DFT-PBEsol gives Rb2VF4 (space group I4/mmm) an elastic Debye temperature θD of 298.5 K.
DFT-PBEsol gives HfPtSi (space group P-62m) an elastic Debye temperature θD of 338.1 K.
DFT-HSE06 predicts that RhCu2In (space group P4/mmm) has an elastic Debye temperature θD of 342.8 K.
DFT-HSE06 gives Nb4Mo3Ir (space group Pmmm) an elastic Debye temperature θD of 388.0 K.
DFT-PBEsol gives W2TiMoSi4 (space group Pm) an elastic Debye temperature θD of 481.4 K.
DFT-PBEsol gives MgInAlO4 (space group R3m) an elastic Debye temperature θD of 553.6 K.
PET-OMAD-S (machine-learned potential) predicts that InGa2Sb3 (space group C2/m) has an elastic Debye temperature θD of 200.4 K.
DFT-HSE06 gives Ti2Pt (space group I4/mmm) an elastic Debye temperature θD of 368.0 K.
DFT-PBEsol predicts that ordered Sc0.25In0.25Al0.5N (space group P2/m) has an elastic Debye temperature θD of 790.3 K.
DFT-PBEsol gives Zn6SeTe5 (space group P-4m2) an elastic Debye temperature θD of 230.8 K.
DFT-HSE06 predicts that ordered InP0.25Sb0.75 (space group P3m1) has an elastic Debye temperature θD of 220.6 K.
GAM predicts that CaCu2Se2 (space group P-3m1) has an elastic Debye temperature θD of 260.1 K.